Computed values

The reaction O-H* + (O)2SiH(NMe2)* → (O)3SiH* + HNMe2 (later ligand exchange; following O-H* + SiH(NMe2)3 → O-SiH(NMe2)2* + HNMe2 and then O-H* + O-SiH(NMe2)2* → (O)2SiH(NMe2)* + HNMe2; the grafted Si is bonded to two O of the surface) on α-Al$_2$O$_3$(0001) bearing 15.3 bridging OH per nm² (hydroxylated) (computational cell spanning 1.37 nm^2) was studied in transition-state theory on HSE06-D3(BJ)//r2SCAN+rVV10 (remark: r2SCAN+rVV10 missed its lab check on barriers; a higher saddle may lie on the way), where its lg(k/s⁻¹) for passage through the transition state at 100 °C equals 0.9, its lg(k/s⁻¹) for passage through the transition state at 200 °C equals 3.4, its lg(k/s⁻¹) for passage through the transition state at 300 °C equals 5.0 and its lg(k/s⁻¹) for passage through the transition state at 400 °C equals 6.1. wurtzite AlN with Mg on 8.33% of the cation sites and Zr on 8.33% of the cation sites ((0001) film at -2% biaxial strain, one quasi-random Al40Mg4Zr4N48 cell, uniform polarization reversal through the layered hexagonal structure) was studied in r2SCAN+rVV10, where its saddle-point volume per cation site equals 19.37 Å³, its axial ratio c/a of the saddle-point configuration equals 1.486 and its calculated energy gap (at the transition state) equals 2.10 eV. Within rev-vdW-DF2 on r2SCAN+rVV10 geometries, one He atom in hydrogenated a-SiC containing 42 atom % H (Si$_{40}$C$_{44}$H$_{60}$ supercell) (at one cell's bottleneck, in a ring of 13 Si and 13 C atoms, centred 1.23 Å from the nearest atom of the undisturbed glass, closest contact He to H 1.78 Å) (remark: not checked against measurements; the glass is a bond-switching model) is found to have an E$_{TS}$ − E$_{gas}$ for permeation (TS: highest point of the easiest path through the glass, gas: free-gas reference state) of 0.63 eV and an overall diffusion barrier along the optimal minimum-energy path (MEP) through the glass, referenced to the lowest-energy site of 0.65 eV. the intermediate in the aqueous cleavage of the W-O bond of WO2(OH)-OWO2OH (a cluster model of WO3) by HCl (3 further explicit waters, etchant at 1 mol/L, its parts already together, a path on which the metal first binds the new group; at this point: with the bond whole and a new group other than water on the metal) was studied in B3LYP-D4/C-PCM, where its W-O bond distance (bond to the leaving group) equals 1.891 Å, its W-Cl bond length (entering group) equals 2.418 Å and its ∠(new bond, bond to LG) equals 153 deg. Within HSE06 ΔSCF on r2SCAN geometries, a complex of a N vacancy and a Ga dopant on an Al site in wurtzite aluminum nitride (charge +3, atom: Ga with 3 N at 1.86 to 1.87 Å, part of the defect) (remark: such values missed their lab check, which had only other elements) is found to have a Ga 2p BE shift referenced to the gallium-on-aluminum defect with charge 0 of 2.38 eV. the step NH$_3$* → NH$_2$* + H* on DMBD-precovered Ru(10$\bar{1}$5) (1.2 DMBD/nm²) (1.69 nm² cell, dmbd: 2,3-dimethylbutadiene) was studied in harmonic transition-state theory on r2SCAN+rVV10//rev-vdW-DF2 (remark: the same calculation in rev-vdW-DF2 missed its lab check on clean surfaces' barriers; any barrier to entering the layer is left out), where its log10(s$_r$) at 300 °C, with s$_r$ the reactive sticking coefficient without blocking by the layer equals 0.0. Within RPBE//rev-vdW-DF2, the decomposition of chemisorbed or physisorbed CNH$_2$ to surface-bound CNH and H on Si/Ti-terminated Ti$_5$Si$_3$(0001) (remark: not checked against measurements; the program warned about an electronic state; an adsorbed atom has sunk below the surface) is found to have a ΔE$_r$ (each adsorbed species calculated separately) of -1.08 eV. wurtzite ZnO:Y with 8.33% cation-site substitution and 4.17% of cation sites vacant for charge compensation (cell relaxed to zero stress, single Zn$_{42}$Y$_4$O$_{48}$ SQS, lowest-energy polarization inversion path found with no imposed uniformity, 48 f.u.) was studied in r2SCAN+rVV10, where its saddle-point volume per cation site equals 24.28 Å³, its axial ratio c/a of the saddle-point configuration equals 1.617 and its calculated energy gap (at the transition state) equals 1.43 eV. Within r2SCAN on r2SCAN+rVV10 geometries, a C atom (in C2H5Zn; bonded to 2 H, C and Zn) of reacted ZnEt2 (split into C2H5Zn (on Ge) and C2H5 (on Si)) on adsorbate-free (100) surface of Si$_{0.5}$Ge$_{0.5}$ with p(2×2)-ordered tilted dimers (0.82 nm⁻² coverage) (remark: one random arrangement of the alloy; other products may be lower) is found to have a ground-state Bader charge of C of -0.22 e, a Bader atomic charge q(C) in the core-hole final state, hole charge counted of -1.14 e and an adsorbate's uptake of Bader electrons in response to core ionisation (overstates the charge transfer) of 0.40. A Cl atom (bonded to Si, and to Si of the surface) of intact adsorbed SiMe3Cl on bare β-Si3N4(10-10) (coverage 0.76 per nm²) was studied in HSE06 ΔSCF on r2SCAN+rVV10 geometries (remark: its lab check passed, but had no case like this; at best metastable, as a reacted form is lower), where its Cl 2p3/2 core ionization energy (relative to the vacuum level of the surface with no adsorbate, calibrated using one experimental peak) equals 206.96 eV. Within rev-vdW-DF2, RhCl₃ on Al/Rh-terminated RhAl(110) with 3.0 preadsorbed CH₃CH(CH₂)CH₃ per nm² (slab cell with a surface area of 1.01 nm²) (remark: this method missed its lab check on clean surfaces; the layer rearranges into a higher form than its reference, and a lower one may exist; an adsorbed state may be short-lived; it may split as it lands) is found to have an E$_{ads}$ (negative if bound) of -4.65 eV and a change in adsorption energy relative to the clean surface (positive = weaker binding) of -0.01 eV. Within r2SCAN+rVV10, monoclinic (P21/c) HfO2 with Gd on 6.25% of the cation sites and compensating vacancies on 1.56% of the O sites (clamped to the polar phase's (111) plane at 0% biaxial strain, in its own lowest orientation, one quasi-random Hf30Gd2O63 cell) (remark: not checked against measurements; the monoclinic phase is strongly distorted) is found to have an energy referenced to the polar Pca21 film of 41.4 meV per formula unit. Within r2SCAN+rVV10//rev-vdW-DF2, Ta(CH$_3$O)$_3$ on Al-terminated Al$_3$Ta(110) with 10.8 O atoms per nm² preadsorbed (periodic surface cell of 1.4 square nanometres) (remark: the same calculation in rev-vdW-DF2 missed its lab check on clean surfaces; the surface itself rearranges; the layer rearranges into a lower form than its reference) is found to have a formation energy referenced to solid Ta and gas-phase CH$_4$, H$_2$O and H$_2$ of -2.18 eV and a change in adsorption energy relative to the clean surface (positive = weaker binding) of -1.95 eV. Within PBEsol ΔSCF on r2SCAN+rVV10 geometries, an N atom (in a molecule with no bond to the surface; bonded to H and 2 Si; accepting an H bond from O, donating an H bond to O) of intact adsorbed SiMe3(NHSiMe3) on am-HfO$_2$ with a surface OH concentration of 6.7 per nm² (0.84 nm⁻² coverage) (remark: not checked against measurements; one small patch, and a learned potential made the glass) is found to have a ΔE$_B$(N 1s) vs. gas-phase SiMe3(NHSiMe3) N bonded to H and 2 Si of -0.57 eV. Antisite B on the N sublattice in boron nitride [F$\bar{4}$3m, no. 216] (charge 0, spin 1, about Cs symmetry, nucleus: B with 4 B at 1.59 to 1.74 Å, part of the defect and with the most spin) was studied in HSE06 hybrid DFT (remark: the ground state is unsure; in a test radical the isotropic part was over 25% off the all-electron value), where its principal ¹¹B hyperfine coupling constant of smallest magnitude equals 8.47 MHz, its ¹¹B principal hyperfine component A$_2$ (intermediate in magnitude) equals 11.1 MHz, its largest-magnitude principal value of A(¹¹B) equals -42.7 MHz and its core spin-polarisation contribution to the ¹¹B Fermi contact term equals -44.1 MHz. Within rev-vdW-DF2, the reaction Al(CH3CH(CH2)CH3)3* → Al(CH3CH(CH2)CH3)2* + CH3CH(CH2)CH3* on Al-terminated RuAl(100) precovered with 13.6 O per nm² (1.61 nm² cell) (remark: this method missed its lab check on clean surfaces' barriers; the layer has a lower arrangement that the search missed; the saddle has no imaginary mode on a rigid slab; the surface itself rearranges; the layer rearranges into a lower form than its reference; the search may have missed a lower arrangement of the layer; may include a further rebuilding of the surface) is found to have a saddle-point energy with respect to the gaseous reactant of -2.43 eV.